Calculated properties

* hexagonal Y₃CuAl₃Si₂ (No. 189): r2SCAN net moment 0.00 μB per atom
* monoclinic FeSb₄ (No. 12): r2SCAN net moment 0.00 μB per atom